We ran PBEsol+U on orthorhombic Ba2CaO12PbTi4 (space group Fmm2, #42) (remark: doubtful: it includes the strain energy of another functional's geometry) and found that its BaPbTi2O6–BaCaTi2O6 mixing energy (Pmm2 endmembers as reference) is 0.819 meV/atom.